Calculated properties

We ran DFT (PBEsol) on Ni (Fm-3m) (in tension along [100], other stresses relaxed) and found that its magnetic moment per 1-atom cell at 0% tensile strain is 0.62 μB, its magnetic moment per 1-atom cell at 1% tensile strain is 0.62 μB, its magnetic moment per 1-atom cell at 2.5% tensile strain is 0.62 μB, its magnetic moment per 1-atom cell at 5% tensile strain is 0.63 μB, its magnetic moment per 1-atom cell at 7.5% tensile strain is 0.63 μB and its magnetic moment per 1-atom cell at 10% tensile strain is 0.63 μB.